When Ca24Hf3RuO32 (space group Pm-3m) is calculated with DFT-r2SCAN, the bulk modulus is 110 GPa. When orthorhombic AlPdZr (space group No. 38) is calculated with DFT-PBEsol, the bulk modulus is 148 GPa. Measurements on ZnSiO3 (C2/c) find a bulk modulus of 75 GPa (clinopyroxene HT-C2/c). We ran DFT-r2SCAN on clinopyroxene ZnSiO3 and found that its bulk modulus is 87 GPa. We ran DFT-r2SCAN on Y2IrGa8 (space group P4/mmm) and found that its bulk modulus is 88 GPa. We ran DFT-r2SCAN on orthorhombic Li2B (space group No. 63) and found that its bulk modulus is 42 GPa. As measured, WO3 (P21/c) has a bulk modulus of 27 GPa. We ran r²SCAN+rVV10 on triclinic WO3 and found that its bulk modulus is 48 GPa. When monoclinic Ni2Zr2Hf3 (space group No. 12) is calculated with DFT-r2SCAN, the bulk modulus is 124 GPa. When orthorhombic FeNaK2O3 (space group No. 67) is calculated with DFT-r2SCAN, the bulk modulus is 60 GPa.